Calculated properties

According to rev-vdW-DF2, the saddle point for S migration into the Cu(100) surface (S at 1.7 atoms/nm², between the most stable on-surface site and the most stable site in the 2.15–4.3 Å subsurface region) (remark: the saddle leads to a state with a displaced host atom) has a vertical offset of S above the highest atoms of the clean substrate of -3.41 Å, a d_min(S–Cu) of 2.12 Å and a Bader charge on S of -0.65 e.
According to rev-vdW-DF2, an adatom of sulfur on the RhAl(110) surface terminated by a mixed aluminum–rhodium layer (sulfur in the energetically favored site, area density 1.3 nm⁻²) has a vertical offset of S above the highest atoms of the clean substrate of 1.65 Å, a d_min(S–Al) of 2.25 Å, a d_min(S–Rh) of 2.42 Å and a Bader charge on S of -0.83 e.